DFT results

| Formula | Space group | Functional | N(EF) [per eV per atom] |
|---|---|---|---|
| La2IrZn5 | Cmcm | r²SCAN | 0.60 |
| Au₂CaP | Cm | r²SCAN | 0.43 |
| HfNi4Ir | F-43m | r²SCAN | 0.63 |
| KNiO₈Os₂ | C2/m | r2SCAN+U | 0.15 |